Calculated properties

With r²SCAN, we obtain for Hg$_2$Ag$_2$CsF$_7$ in I4/mmm a threshold photon energy ħω_ib for interband absorption of 3.37 eV, an α$_s$ (opaque sample) of 90 %, a daylight transmittance of a 10 nm film of 94 %, a width of the energy range where the principal components of Re ε differ in sign of 0.00 eV and a mean ε2 over 800–2500 nm (interband only, no Drude term) of 0.07.
With r²SCAN, we obtain for Cu6SnWS8 in P-4m2 a threshold photon energy ħω_ib for interband absorption of 0.63 eV, an α$_s$ (opaque sample) of 61 %, a daylight transmittance of a 10 nm film of 40 %, a width of the energy range where the principal components of Re ε differ in sign of 0.00 eV and a mean ε2 over 800–2500 nm (interband only, no Drude term) of 8.8.
With r²SCAN, we obtain for PtSnP in P21/c a threshold photon energy ħω_ib for interband absorption of 0.42 eV, an α$_s$ (opaque sample) of 51 %, a daylight transmittance of a 10 nm film of 20 %, a width of the energy range where the principal components of Re ε differ in sign of 0.00 eV and a mean ε2 over 800–2500 nm (interband only, no Drude term) of 12.
Calculations on LiB$_{15}$ in Imma with r²SCAN yield a threshold photon energy ħω_ib for interband absorption of 1.72 eV, an α$_s$ (opaque sample) of 72 %, a daylight transmittance of a 10 nm film of 63 %, a width of the energy range where the principal components of Re ε differ in sign of 0.00 eV and a mean ε2 over 800–2500 nm (interband only, no Drude term) of 0.25.
With r2SCAN+U, we obtain for Nb$_2$UO$_7$ in Cmcm a threshold photon energy ħω_ib for interband absorption of 0.62 eV, an α$_s$ (opaque sample) of 82 %, a daylight transmittance of a 10 nm film of 85 %, a width of the energy range where the principal components of Re ε differ in sign of 0.00 eV and a mean ε2 over 800–2500 nm (interband only, no Drude term) of 1.3.
Calculations on ZrTi2N4 in Cmcm with r²SCAN yield a threshold photon energy ħω_ib for interband absorption of 0.49 eV, an α$_s$ (opaque sample) of 64 %, a daylight transmittance of a 10 nm film of 46 %, a width of the energy range where the principal components of Re ε differ in sign of 0.02 eV and a mean ε2 over 800–2500 nm (interband only, no Drude term) of 5.8.
With r2SCAN+rVV10, we obtain for La4YAs5 in I4/m a threshold photon energy ħω_ib for interband absorption of 0.31 eV, an α$_s$ (opaque sample) of 64 %, a daylight transmittance of a 10 nm film of 46 %, a width of the energy range where the principal components of Re ε differ in sign of 0.00 eV and a mean ε2 over 800–2500 nm (interband only, no Drude term) of 9.3.
With r2SCAN+rVV10, we obtain for SnHgSe in P3m1 a threshold photon energy ħω_ib for interband absorption of 0.64 eV, an α$_s$ (opaque sample) of 45 %, a daylight transmittance of a 10 nm film of 12 %, a width of the energy range where the principal components of Re ε differ in sign of 0.00 eV and a mean ε2 over 800–2500 nm (interband only, no Drude term) of 11.
Calculations on Eu2BN2Cl in R-3m with r²SCAN yield a threshold photon energy ħω_ib for interband absorption of 0.93 eV, an α$_s$ (opaque sample) of 82 %, a daylight transmittance of a 10 nm film of 77 %, a width of the energy range where the principal components of Re ε differ in sign of 0.00 eV and a mean ε2 over 800–2500 nm (interband only, no Drude term) of 2.2.
Calculations on TaScBa$_2$Se$_6$ in R$\bar{3}$m with r2SCAN+rVV10 yield a threshold photon energy ħω_ib for interband absorption of 0.32 eV, an α$_s$ (opaque sample) of 66 %, a daylight transmittance of a 10 nm film of 49 %, a width of the energy range where the principal components of Re ε differ in sign of 0.00 eV and a mean ε2 over 800–2500 nm (interband only, no Drude term) of 6.6.
With r²SCAN, we obtain for lacunar spinel GaV4Se8 in F-43m a threshold photon energy ħω_ib for interband absorption of 0.41 eV, an α$_s$ (opaque sample) of 61 %, a daylight transmittance of a 10 nm film of 32 % and a mean ε2 over 800–2500 nm (interband only, no Drude term) of 4.9.
Calculations on AgNa$_3$Ge in Cmcm with r²SCAN yield a threshold photon energy ħω_ib for interband absorption of 0.44 eV, a plasmonic quality factor −ε$_1$/ε$_2$ at 633 nm of 0.14, an α$_s$ (opaque sample) of 51 %, a daylight transmittance of a 10 nm film of 28 %, a width of the energy range where the principal components of Re ε differ in sign of 0.06 eV and a mean ε2 over 800–2500 nm (interband only, no Drude term) of 11.